{"compound": "rhombohedral Mo2O3", "space_group": "R-3c", "system": "temperature: 300, mass of: O, mass: 48.0", "method": "Boltzmann equation in r2SCAN+U, with O's mass set to 48", "remark": "without scattering by spins", "lattice thermal conductivity along b at 300 K by the Boltzmann equation in r2SCAN+U, with one element's mass changed [W/(m K)]": 18.69, "lattice thermal conductivity along c at 300 K by the Boltzmann equation in r2SCAN+U, with one element's mass changed [W/(m K)]": 32.59}
{"compound": "cubic Mg3VO4", "space_group": "Pm-3m", "system": "temperature: 300, mass of: V, mass: 24.3", "method": "Boltzmann equation in r2SCAN+U, with V's mass set to 24.3", "remark": "without scattering by spins", "lattice thermal conductivity along b at 300 K by the Boltzmann equation in r2SCAN+U, with one element's mass changed [W/(m K)]": 45.66, "lattice thermal conductivity along c at 300 K by the Boltzmann equation in r2SCAN+U, with one element's mass changed [W/(m K)]": 45.66}